Calculated properties

compound & symmetry & functional & result & expt. \\
\hline
SrSnSeS & Pmm2 & r2SCAN+rVV10 & electron effective mass m* 0.28 m_e & - \\
PrCrGe3 & P63/mmc & r2SCAN meta-GGA & plasma energy 2.13 eV; RMS Fermi velocity 3.79 ×10⁵ m/s; resistivity–mean free path product (ρλ) 44.7 ×10⁻¹⁶ Ω m²; minimum unscreened plasma frequency 1.39 eV; maximum plasma frequency 2.42 eV; ρλ product along the best axis 34.8 ×10⁻¹⁶ Ω m² & - \\
BaRhO$_3$ (barium rhodate) & P6$_3$/mmc & r2SCAN meta-GGA & mean atoms-in-molecules (AIM) charge on Ba 1.65 e; mean atoms-in-molecules (AIM) charge on Rh 1.47 e; mean atoms-in-molecules (AIM) charge on O -1.04 e & - \\
Ca$_5$Si$_2$Te$_2$ & Cmce & r2SCAN+rVV10 & effective mass of electrons along the crystallographic c axis 0.68 m_e; electron effective mass along the b axis 0.80 m_e; electron m* (∥ a) 2.2 m_e & - \\
SrRh$_6$Sn$_3$As & P$\bar{6}$m2 & r2SCAN meta-GGA & bulk modulus K 155 GPa & - \\
CrMn$_3$ & P$\bar{4}$m2 & r2SCAN meta-GGA & resistivity × MFP, worst axis 20.9 ×10⁻¹⁶ Ω m²; degree of transport spin polarisation 8 % & - \\
Zr$_2$Ti$_2$In & I4/mmm & r2SCAN meta-GGA & Fermi-level DOS projected onto Zr 4d orbitals (per eV per Zr atom) 0.98; Fermi-level DOS projected onto Ti 3d orbitals (per eV per Ti atom) 1.11; Fermi-level DOS projected onto In 5s orbitals (per eV per In atom) 0.083; Fermi-level DOS projected onto In 5p orbitals (per eV per In atom) 0.30 & - \\
fcc protactinium metal & - & r2SCAN meta-GGA & unscreened Drude plasma energy 8.68 eV; lowest plasmon energy 13.51 eV; plasmonic quality factor −ε$_1$/ε$_2$ at 633 nm 0.45; solar absorptance α$_s$ (opaque) 25 %; daylight transmittance of a 10 nm film 9 %; average imaginary part of the interband relative permittivity (800–2500 nm) 52 & - \\
Ca$_2$SiS$_4$ (calcium thiosilicate) & Fddd & r2SCAN meta-GGA & modulus of rigidity (G) 21.6 GPa; Young's modulus (Y) 56.7 GPa; transverse contraction ratio 0.31; mass density 2.32 g cm⁻³; bulk modulus (K) 50.5 GPa; universal anisotropy 0.47 & - \\
Cu$_2$MnSn & Fm$\bar{3}$m & r2SCAN + spin-orbit coupling & spin part of the magnetisation 0.80 T & saturation moment per atom = 1.02 μB (printed as average moment per Mn atom) \\
C$_8$H$_{12}$CdCl$_2$N$_6$O$_6$ & P$\bar{1}$ & HSE06 hybrid DFT & calculated bandgap 4.01 eV & - \\
MnFe$_3$ & P6$_3$/mmc & r2SCAN meta-GGA & average Bader volume per Mn atom 11.3 Å3; average Bader volume per Fe atom 12.2 Å3 & - \\
Na4Pt3O8 & R-3m & HSE06 hybrid DFT & calculated E$_g$^dir 2.85 eV; calculated E$_{gap}$ with SO coupling 2.92 eV; calculated spin-orbit-corrected direct band-gap energy 2.92 eV & - \\
ScNi$_3$C & Pm$\bar{3}$m & r2SCAN meta-GGA & 3d-projected electron count per Sc site in the occupied bands 1.8; Sc 3d-band center vs. E$_F$ (occupied states) -2.95 eV; 3d-projected electron count per Ni site in the occupied bands 8.8; Ni 3d-band center vs. E$_F$ (occupied states) -2.37 eV; 2p-projected electron count per C site in the occupied bands 3.7; C 2p-band center vs. E$_F$ (occupied states) -5.52 eV & - \\
Y$_6$CuBr$_{10}$ & P$\bar{1}$ & r2SCAN+rVV10 & resistivity × MFP, worst axis 108 ×10⁻¹⁶ Ω m² & - \\
LaSc$_5$Rh$_4$ & P4/mmm & r2SCAN meta-GGA & d$_{NN}$(Sc–Rh) 2.75 Å; first-neighbor distance r(La–La) 3.23 Å & - \\